DFT results

A Cl-on-S substitution in orthorhombic Sr$_{3}$TeS$_{2}$ [Immm] (in the growth that favours it most) was studied in r²SCAN+rVV10 with HSE06 band edges, where its ΔH$_{f}$ (E$_{F}$ = E$_{VBM}$ + E$_{g}$/2) equals -1.17 eV.
A Rb-site vacancy in tetragonal rubidium niobate [P4mm] (in the growth that favours it most) was studied in r²SCAN with HSE06 band edges (remark: further charges may be stable), where its ΔH$_{f}$ (E$_{F}$ = E$_{VBM}$ + E$_{g}$/2) equals 0.83 eV.
Mg on Cu's site in ilmenite-type CuVO3 [R-3] (in the growth that favours it most) was studied in r²SCAN with HSE06 band edges (remark: further charges may be stable), where its ΔH$_{f}$ (E$_{F}$ = E$_{VBM}$ + E$_{g}$/2) equals 0.10 eV.
Within r²SCAN with HSE06 band edges, a N-site vacancy in monoclinic YAl$_{7}$N$_{8}$ (yttrium aluminum nitride) [Cm] (site 2a at 0.7 0 0.01, in the growth that favours it most) (remark: further charges may be stable) is found to have a ΔH$_{f}$ (E$_{F}$ = E$_{VBM}$ + E$_{g}$/2) of 1.17 eV.